Calculated properties

compound & case & functional & d(H–C) for the bond to the surface before the kick [Å] & Bader partial charge on the recoil hydrogen atom before it is kicked [e] \\
\hline
diamond(100)-(2×1), with one H on each dimer atom & recoil ejection of H from the surface, PKA: outermost H with 1 H–C bond to the surface, direction: outward normal, cell: 1.01 nm², temperature: 0 K & r2SCAN & 1.10 & -0.02 \\